First-principles data

Calculations on CaMgVI6 [P312] (+2% biaxial strain in the (0001) plane, other dimensions held) with MACE-MPA-0+D3(BJ) (machine-learned potential) (remark: without LO-TO splitting) yield a highest optical phonon frequency at Γ of 225 cm⁻¹.
Calculations on Mn$_5$Fe [P-62m, no. 189] with MACE-MPA-0 (machine-learned potential) yield a bulk modulus B of 235 GPa.